With detailed balance with unit sticking on rev-vdW-DF2, we obtain for atomic Cl adsorbed on Al-terminated D023-ZrAl3(110) (remark: this method missed its lab check on binding energies) a desorption rate constant at 200 °C, log10(k/s⁻¹) of -29.1, a desorption rate constant at 300 °C, log10(k/s⁻¹) of -21.5 and a desorption rate constant at 400 °C, log10(k/s⁻¹) of -16.2.